Calculated properties

According to r2SCAN, K2CoO3 in Cmme has a formation energy from the elements of -1.47 eV per atom.